Calculated properties

Compound  Space group  System  Functional  Remark  Result
Zn on the Si site near the a-SiO<sub>2</sub>/a-InGaZnO<sub>4</sub> heterointerface (interface model 2)  -  1.6 Å from interface 2 in a-SiO<sub>2</sub>, coordinated by 4 O  DFT-HSE06  one site in one model  net spin polarization N↑ − N↓ in charge state -2 0.00 Bohr magnetons; shortest interatomic distance from the Zn atom to a bonded neighbour, O, charge state -2 1.837 Å; q<sub>IAO</sub>(Zn), charge state -2 1.54 e
beta-trisilicon tetranitride  -  point defect B<sub>Si</sub>, charge state 0, 1 unpaired electron, defect density 1e20 cm⁻³, isotropic average  r²SCAN + T-matrix and Boltzmann transport  this method missed its lab check; leaves out scattering by the defect's spin or reorientation; this method makes the pure crystal's conductivity far too high  lattice thermal conductivity at 300 K with defect scattering from the mass difference only 182 W m⁻¹ K⁻¹; LTC at 300 K with the defect modelled solely by changes in interatomic force constants 145 W m⁻¹ K⁻¹
polar orthorhombic (Pca21) HfO2 with Sc on 6.25% of the cation sites and W on 3.12% of the cation sites  -  stress-free, one quasi-random Hf29Sc2WO64 cell, uniform polarization reversal through the tetragonal structure  HSE06 on r²SCAN+rVV10 geometries  not checked against measurements  polarization reversal barrier 66.6 meV per formula unit
CH<sub>2</sub>CH<sub>2</sub>I on the (111) face of iridium precovered by N,N′-dimethylacetamidinate at 2.5 per nm²  -  1.61 nm² cell, Me-amd: N,N'-dimethylacetamidinate  optB88-vdW//rev-vdW-DF2  the same calculation in rev-vdW-DF2 missed its lab check on clean surfaces  energy of formation from CH<sub>4</sub>(g), HI(g) and H<sub>2</sub>(g) 0.66 eV
aqueous cleavage of the Si-O bond of Si(C<sub>2</sub>H<sub>5</sub>)(CH<sub>3</sub>)<sub>2</sub>-OSiH<sub>3</sub> (a cluster model of a silylated oxide or low-k film) by acid hydrolysis with H<sub>3</sub>O⁺  -  microsolvated by 3 additional H2O, c(etchant) = 1 mol/L, direct path without an adduct  ωB97M-V/C-PCM//B3LYP-D4  this method missed its lab check; probably too high, as the hydronium must stay beside the bond  Gibbs free energy barrier at 25 °C (largest rise from the reactants or any preceding minimum) 103.7 kJ mol⁻¹; log10 of the pseudo-first-order Eyring rate constant per bond in s⁻¹ at 25 °C and 1 mol/L etchant -5.4
NbN  P-6m2  Ag migration by the vacancy mechanism, on Nb's site, paired with a vacancy of Nb  DFT-r2SCAN  not checked against measurements; activation energies built on it missed their lab check  E<sub>m</sub> in the (001) plane 2.67 eV; E<sub>m</sub> (3D), upper bound 3.80 eV; highest saddle-point energy for solute jumps, relative to the most stable solute–vacancy pair 1.41 eV
a-GaZnO (Ga:Zn = 2:1)  -  O atom (bonded to 2 Ga and 1 Zn; 3.89 Å from the defect) at an O vacancy with one H 3.4 Å away (charge +1; as H on metal; the missing O was bonded to 2 Ga and 1 Zn; the metals nearest to the vacant site are Ga at 1.7 Å, Ga at 2.0 Å, Zn at 2.1 Å, Ga at 3.3 Å and Zn at 3.4 Å)  DFT-r2SCAN  such values missed their lab check; a learned potential made the glass  C_Q(¹⁷O) 5.50 MHz; quadrupolar asymmetry parameter η<sub>Q</sub> 0.40
ordered Hf<sub>0.5</sub>Zr<sub>0.5</sub>O<sub>2</sub>  Pc, No. 7  point defect S<sub>O</sub>, O site, 2 Hf + 1 Zr neighbours at a mean 2.11 Å, net moment 0 μB at charge +4 and 1 μB at charge +3, metastable form at charge +4  HISS  it has rearranged away from the named sites; one charge is never the lowest (negative U)  mass-weighted lattice relaxation ΔQ between the +4 and +3 charge states 3.72 amu^½ Å; max. atomic displacement, +4/+3 0.26 Å
the reaction Ti(N(CH3)2)3(Cp)* → Ti(N(CH3)2)2(Cp)* + N(CH3)2* on Si-terminated C54-TiSi2(111) precovered with 7.7 CH3 per nm²  -  1.82 nm² cell  harmonic transition-state theory on r²SCAN+rVV10//rev-vdW-DF2  the same calculation in rev-vdW-DF2 missed its lab check on clean surfaces' barriers; the surface itself rearranges; an adsorbed state may be short-lived; the barrier may be too high, as the path starts above the reactants' lowest state; the layer rearranges into a higher form than its reference, and a lower one may exist; may be too fast, as any rise to the separated fragments isn't counted  log10 k<sub>f</sub>(200 °C) in s⁻¹ -10.6; log10 k<sub>f</sub>(300 °C) in s⁻¹ -6.7; log10 k<sub>f</sub>(400 °C) in s⁻¹ -4.0
GaP (gallium monophosphide)  F-43m, No. 216  Zn substituting for Ga at the P core of a 30° Shockley partial, Burgers vector 1/6⟨112⟩, line along ⟨110⟩, glide plane (111), core structure: glide set, with its core atoms paired along the line, one defect per 15.4 Å of line  DFT-r2SCAN  this method missed its lab check in Si; includes the potential of a charged line, which depends on the cell  binding energy to the dislocation in charge state -1 (positive = attractive) 0.41 eV
sp²-bonded amorphous BN  -  reaction B-N + H2S → B-SH + H-N of one molecule with one B-N bond, transition state at one 1.41 Å bond chosen for its low TS energy, attacked B coordinated by 3 N, leaving N by 3 B at 112° and 123° to that bond  r²SCAN+rVV10  the glass is a bond-switching model; other bonds change too; the highest of 2 saddles; the attacked bond doesn't fully break  q<sub>Bader</sub>(attacked B) 2.21 e; partial charge (Bader) on the leaving N -2.03 e; Bader charge q of the S from the incoming molecule -0.52 e; Bader charge on the transferred H atom 0.45 e
ferroelectric orthorhombic hafnium(IV) oxide  -  Y<sub>Hf</sub>-Ti<sub>Hf</sub> pair, charge 0, spin 1/2, about C1 symmetry, nucleus: Y with 7 O at 2.14 to 2.55 Å, part of the defect, 4.67 Å from the atom with the most spin  DFT-HSE06  hardly checked against measurements for such a metal; a lower, rearranged state exists; the electron may be partly the host's own; the isotropic part lacks core polarization  yttrium-89 principal hyperfine coupling closest to zero -0.50 MHz; ⁸⁹Y hyperfine A-tensor eigenvalue of second-largest magnitude -0.52 MHz; largest-magnitude principal component of A(⁸⁹Y) -3.64 MHz
NiCl2(10-14)  -  ligand transfer Cl* + Zn(CH3)2 → CH3* + ZnCl(CH3), which hands CH3 to a top Ni atom (originally bonded to 5 Cl), 1.44 nm² cell  rev-vdW-DF2//r²SCAN+rVV10  not checked against measurements  adsorption energy of the unreacted molecule (negative = exothermic) -0.53 eV; ΔE<sub>rxn</sub> (separated reactants → separated products, lowest-energy surface configuration found) 0.52 eV
Al5Mo  R-3c  interstitial N next to a vacancy of Al, vacancy on the 18e Al site  PBEsol + defect scattering theory  not checked against measurements; probably only metastable against splitting into two defects  Δρ<sub>0</sub>,avg/c in the dilute limit 31.2 μΩ cm per at.%
a-InZnO (In:Zn = 1:5)  -  Zn atom (neighbours O at 1.94, 2.01, 2.08 and 2.10 Å; nearest metal Zn at 2.89 Å; 5.36 Å from the defect) at an O vacancy holding one H (charge 0; as H on metal; the missing O was bonded to 3 In; nearest metals In at 2.1 Å, In at 2.2 Å, In at 2.8 Å, In at 3.5 Å and Zn at 3.6 Å)  LAK on r²SCAN geometries  not checked against measurements; a learned potential made the glass; it may ionize in a larger cell; the isotropic part lacks core polarization; this form is never the stable one in HSE06  contact hyperfine coupling to the Zn-67 nucleus 12.2 MHz; ⁶⁷Zn HFC tensor principal value of least magnitude 11.4 MHz; ⁶⁷Zn hyperfine tensor eigenvalue of second-largest magnitude 12.0 MHz; ⁶⁷Zn hyperfine tensor eigenvalue of greatest magnitude 13.2 MHz
the gas-phase insertion NbH3Cp2 + SiCl2 → NbH2(SiHCl2)Cp2  -  -  r²SCAN-D4//ωB97X-D3(BJ)  the same calculation in ωB97M-V missed its lab check on transition metals' reaction enthalpies  ΔH<sub>r</sub>(T = 298 K) -230.1 kJ mol⁻¹
α-cristobalite SiO<sub>2</sub>(101) with a single-silanol density of 4.9 nm⁻²  -  gain peak (mostly the Si-O stretch of O bonded to Hf and Si) in the infrared difference spectrum (after less before, reacting groups only, field normal to the surface, 20 cm-1 line width) of the step Hf-O-H* + Zr(NMe2)4 → Hf-O-Zr(NMe2)3* + HNMe2 (earlier: HfCl4 binds at O-H and loses Cl as HCl, then H2O replaces the grafted group's Cl with OH, releasing HCl (three times)), 1.6 nm² surface cell  r²SCAN+rVV10  such values missed their lab check in r2SCAN+rVV10; the product may have lower forms  wave number (harmonic) 1037 cm^-1
Si<sub>4</sub>O<sub>5</sub>N<sub>2</sub>/Si(001) stack  -  N atom (bonded to 3 Si at 1.74 to 1.75 Å; 2.8 Å from the defect's centre; 1.4 Å into the amorphous Si4O5N2 from the interface) at a Si dangling bond (backed by three Si, a centre of the Pb family) with N in place of the Si (charge 0; 0.8 Å into the Si from the interface) in a stack  r²SCAN ΔSCF on HSE06 geometries  atoms' shifts narrowly missed their lab check; one small model of the interface  N 1s core-level shift with respect to the mean binding energy in the interior of a-Si<sub>4</sub>O<sub>5</sub>N<sub>2</sub> without the defect -0.01 eV
pristine MgO (100) facet  -  Si atom (in Cl3Si; bonded to 3 Cl, and to Mg of the surface) of the adsorbed product of the step Si2Cl6 → SiCl3* + SiCl3* (SiCl3 = trichlorosilyl), coverage = 0.71/nm2  HSE06 ΔSCF on r²SCAN+rVV10 geometries  not checked against measurements; the product may have lower forms  Si 2p3/2 core-level shift (CLS) from the line of Si with bonds to 3 Cl and to Si in gas-phase Si<sub>2</sub>Cl<sub>6</sub> -3.48 eV
interstitial H near the interface of orthorhombic Hf0.5Zr0.5O2(100) on amorphous SiO2  -  1.8 Å into the amorphous SiO2 from interface 1, bonded to 1 O at charge +1, bonded to 1 Si at charge -1  DFT-HSE06  one site in one model; a metastable level; the H stays a proton, with its electrons on the stack's own atoms; this method missed its lab check; includes rebonding  optical (0 → +1) transition level above the o-Hf<sub>0.5</sub>Zr<sub>0.5</sub>O<sub>2</sub> VBM 3.02 eV; energy gained by relaxing the defect in charge state +1 from the geometry of charge state 0 2.03 eV; 1D configuration coordinate offset ΔQ, charge states +1/0 7.6 amu^½ Å
corundum (aluminum(III) oxide)  -  F<sub>O</sub>-Cl<sub>O</sub> pair, charge +1, spin 1/2, about C1 symmetry, nucleus: Al with 4 O at 1.77 to 2.01 Å and 1 Cl at 2.18 Å, 2.56 Å from the atom with the most spin  DFT-HSE06  this charge is never the stable one; the isotropic part lacks core polarization  smallest-magnitude principal value of the ²⁷Al hyperfine tensor 471 MHz; intermediate-magnitude principal component of A(²⁷Al) 472 MHz; principal ²⁷Al hyperfine coupling of largest magnitude 547 MHz
Si (elemental silicon)  -  C<sub>i</sub>-Ge<sub>Si</sub> pair, total magnetic moment 1 μB for q = +1 and 0 μB for q = 0  HSE06 + one-dimensional multiphonon theory  other routes probably dominate; such values missed their lab check badly, and real capture can be far faster  hole capture cross section by direct multiphonon emission at 450 K for the defect in charge state 0 1.1e-15 cm²; hole capture coefficient C<sub>p</sub> at 300 K by direct multiphonon capture, initial charge state 0 1.1e-08 cm³/s; activation energy of the hole capture cross section near 300 K for charge state 0 0.03 eV
Ti<sub>2</sub>AlC (titanium aluminum carbide)  P6<sub>3</sub>/mmc, No. 194  Re<sub>i</sub> migration  PBEsol on r²SCAN geometries  not checked against measurements  E<sub>m</sub> in the (001) plane 0.76 eV; E<sub>m</sub> (3D), upper bound 6.72 eV; highest saddle-point energy along the Re diffusion path relative to bulk Re 2.59 eV
splitting of surface-bound SiH<sub>3</sub>Cl into adsorbed SiH<sub>3</sub> and one chlorine adatom on the silicon-terminated (112) face of tetragonal WSi<sub>2</sub> precovered with 16.9 fluorine atoms per square nanometer  -  supercell area of 1.24 nm²  r²SCAN+rVV10//rev-vdW-DF2  the same calculation in rev-vdW-DF2 missed its lab check on clean surfaces' barriers; the layer has a lower arrangement that the search missed; the surface itself rearranges; the layer rearranges into a higher form than its reference, and a lower one may exist; may include a further rebuilding of the surface; it binds differently on the clean surface  ΔΔE_TS (covered − clean, each vs. gas phase) 3.96 eV
gas-phase ligand exchange Ir(CH2CHCHCH2)Cp + AlCl3 → Ir(CH2CHCHCH2)Cl + AlCpCl2  -  -  ωB97X-D3(BJ)  -  Ir–C bond distance (reacting bond, first reactant) 2.19 Å; Mayer bond index for the Ir-C bond that reacts in the first reactant 2.16; Hirshfeld partial charge on the Ir atom of the first reactant 0.15 e; second reactant's reacting Al–Cl bond length 2.07 Å; Mayer bond index for the Al-Cl bond that reacts in the second reactant 1.27; Hirshfeld charge on Al in the second reactant 0.54 e
interstitial-type O defect near the boundary of non-crystalline ZrO<sub>2</sub> on non-crystalline Al<sub>2</sub>O<sub>3</sub>  -  a-ZrO<sub>2</sub>, 5.3 Å from interface 1, bonding 1 O + 2 Zr (charge +2) / 3 Zr (charge -2)  TASK  one site in one model; a metastable level in HSE06; not converged with the cell's size; its depth differs with its charge; the same calculation in HSE06 missed its lab check  E<sub>t</sub> − E<sub>v</sub> (0/-1), a-ZrO<sub>2</sub> 1.38 eV
rutile tin(IV) oxide  -  Zn<sub>Sn</sub>-Sb<sub>Sn</sub> pair, charge 0, spin 1/2, about Cs symmetry, nucleus: Sn with 6 O at 2.06 to 2.08 Å, 4.8 Å from the atom with the most spin, mean of 2 alike  DFT-HSE06  -  N↑ − N↓ in the atom's Voronoi cell 0.000 electrons
CdTe  F-43m  in biaxial tension in (100), equal strains in the plane, free along its normal  DFT-PBEsol  not checked against measurements; in r2SCAN an instability sets in before the peak  ideal biaxial tensile strength σ<sub>id</sub> (first peak in true stress) 5.60 GPa; in-plane equibiaxial strain ΔL/L<sub>0</sub> at the stress peak 20 %
HNMe2 adsorbed on AlN(0001), with OH on three in four of the top Al atoms and H2O on the rest  -  coverage 1.00 per nm², intact  ωB97M-V//r²SCAN+rVV10  not checked against measurements; the slab has an unscreened polarization field; the surface is metastable, as it has a lower form; at best metastable, as a reacted form is lower in r2SCAN+rVV10  adsorption energy (negative if bound) -0.57 eV
OsSi (osmium monosilicide)  Pm-3m, No. 221  isolated 1.87 nm thick (110) slab, thickness of 9 atomic planes  RPBE on rescaled r²SCAN geometries  -  N(E<sub>F</sub>) 0.374 states/(eV atom)
the reaction MoO2I2* → MoO2I* + I* on Mo(321) precovered with 5.4 Si per nm²  -  1.11 nm² cell  optB88-vdW//rev-vdW-DF2  the same calculation in rev-vdW-DF2 missed its lab check on clean surfaces' barriers  transition-state energy relative to the gas-phase reactant -4.15 eV; ΔΔE_TS (covered − clean, each vs. gas phase) 2.55 eV
HF attack on cluster-modeled low-k organosilicate (Si(CH<sub>3</sub>)(OH)<sub>2</sub>-OSiH<sub>3</sub>) in water with Si-O bond rupture  -  4 additional explicit water molecules, 1 M etchant, associative mechanism  PBE0-D3(BJ)/SMD//B3LYP-D4  this method missed its lab check  Gibbs energy change ΔG for forming the prereaction complex from the separated reactants at 25 °C 14.5 kJ mol⁻¹; Gibbs free energy change at 25 °C from the separated reactants to transition state 1 (Si-F bond-forming step) 68.1 kJ mol⁻¹; G<sub>rel</sub> of the 1st intermediate (adduct, T = 25 °C, referenced to separated reactants) 58.6 kJ mol⁻¹; ΔG(IM2) relative to isolated reactants (adduct, T = 25 °C) 54.1 kJ mol⁻¹; free energy of the product complex with respect to the isolated reactants at 25 °C 8.8 kJ mol⁻¹